With scalar-relativistic ωB97M-V, we obtain for an isolated pair of neutral P and Zr atoms (lowest electronic state found, relative to the separate atoms) (remark: not checked against measurements) an interaction energy at a separation of 1.8 Å of -0.845 eV and an interaction energy at a separation of 2 Å of -3.152 eV.
With scalar-relativistic ωB97M-V, we obtain for an isolated pair of neutral Al and Ba atoms (lowest electronic state found, relative to the separate atoms) (remark: not checked against measurements) an interaction energy at a separation of 2 Å of 4.421 eV, an interaction energy at a separation of 2.2 Å of 2.163 eV, an interaction energy at a separation of 2.4 Å of 0.980 eV and an interaction energy at a separation of 2.6 Å of 0.148 eV.
With scalar-relativistic LDA, we obtain for an isolated system of one neutral rubidium atom and one neutral rhodium atom (lowest-energy state found, with respect to the isolated atoms) (remark: not checked against measurements) an interaction energy at a separation of 2.2 Å of -2.182 eV.
With scalar-relativistic r2SCAN, we obtain for an isolated system of one neutral copper atom and one neutral bromine atom (lowest-energy state found, with respect to the isolated atoms) (remark: not checked against measurements) an interaction energy at a separation of 2 Å of -3.334 eV.
Calculations on an isolated system of one neutral helium atom and one neutral indium atom (lowest-energy state found, with respect to the isolated atoms) with scalar-relativistic r2SCAN (remark: not checked against measurements) yield an interaction energy at a separation of 0.07 Å of 11401.3 eV, an interaction energy at a separation of 0.1 Å of 6611.5 eV, an interaction energy at a separation of 0.125 Å of 4562.0 eV, an interaction energy at a separation of 0.15 Å of 3318.3 eV, an interaction energy at a separation of 0.2 Å of 1970.2 eV and an interaction energy at a separation of 0.25 Å of 1280.0 eV.
Calculations on an isolated system of one neutral lithium atom and one neutral arsenic atom (lowest-energy state found, with respect to the isolated atoms) with scalar-relativistic MP2 (remark: not checked against measurements) yield an interaction energy at a separation of 0.1 Å of 6987.7 eV, an interaction energy at a separation of 0.125 Å of 4861.8 eV, an interaction energy at a separation of 0.15 Å of 3528.5 eV, an interaction energy at a separation of 0.2 Å of 2008.8 eV, an interaction energy at a separation of 0.25 Å of 1239.1 eV and an interaction energy at a separation of 0.3 Å of 819.0 eV.
Calculations on an isolated system of one neutral beryllium atom and one neutral lead atom (lowest-energy state found, with respect to the isolated atoms) with scalar-relativistic Hartree-Fock (remark: not checked against measurements; lacks spin-orbit coupling, which matters here) yield an interaction energy at a separation of 1.4 Å of 12.27 eV, an interaction energy at a separation of 1.5 Å of 8.375 eV, an interaction energy at a separation of 1.6 Å of 5.574 eV, an interaction energy at a separation of 1.8 Å of 2.147 eV, an interaction energy at a separation of 2 Å of 0.475 eV and an interaction energy at a separation of 2.2 Å of -0.264 eV.
Calculations on an isolated system of one neutral iron atom and one neutral cadmium atom (lowest-energy state found, with respect to the isolated atoms) with scalar-relativistic MP2 (remark: not checked against measurements; far from CCSD(T), as second order isn't enough) yield an interaction energy at a separation of 1.5 Å of 16.94 eV.
Calculations on an isolated system of one neutral sulfur atom and one neutral gallium atom (lowest-energy state found, with respect to the isolated atoms) with scalar-relativistic PBE0 (remark: not checked against measurements) yield an interaction energy at a separation of 0.5 Å of 970.7 eV, an interaction energy at a separation of 0.6 Å of 539.4 eV, an interaction energy at a separation of 0.7 Å of 301.8 eV, an interaction energy at a separation of 0.8 Å of 178.1 eV, an interaction energy at a separation of 0.9 Å of 110.6 eV and an interaction energy at a separation of 1 Å of 70.87 eV.
Calculations on an isolated system of one neutral oxygen atom and one neutral silver atom (lowest-energy state found, with respect to the isolated atoms) with scalar-relativistic Hartree-Fock (remark: not checked against measurements) yield an interaction energy at a separation of 1.8 Å of 0.506 eV.
Calculations on an isolated pair of neutral Li and Tl atoms (lowest electronic state found, relative to the separate atoms) with scalar-relativistic PBE0 (remark: not checked against measurements; lacks spin-orbit coupling, which matters here) yield an interaction energy at a separation of 2.2 Å of -0.106 eV and an interaction energy at a separation of 2.4 Å of -0.468 eV.
Calculations on an isolated pair of neutral O and Hg atoms (lowest electronic state found, relative to the separate atoms) with scalar-relativistic LDA (remark: not checked against measurements) yield an interaction energy at a separation of 1.8 Å of -1.474 eV and an interaction energy at a separation of 2 Å of -1.295 eV.